DFT results

The etch step CF4(g) → CF (on 3 Nb) + 3 F (each on 3 Nb) (CF4 breaking its C-F bond) on bare Nb(110) (1.23 nm² cell) was studied in r2SCAN+rVV10, where its qTS(Nb) of the reacting atom (Bader) equals 0.02 e, its qTS(C) of the reacting atom (Bader) equals 2.38 e and its qTS(F) of the reacting atom (Bader) equals -0.70 e. Antisite disorder in Ru2Al3 (space group I4/mmm) (long-range order parameter 0.90, where 1 is ordered and 0 random, begun with parallel moments, atoms at rest, averaged over directions, two spin channels in parallel) was studied in r2SCAN + Kubo-Greenwood on PBEsol geometries (remark: not checked against measurements; spin mixing could raise it; some moments ended antiparallel, which may not be the lowest order; this functional tends to overestimate metals' moments; relaxed without spin), where its ρ_res equals 215 μΩ cm.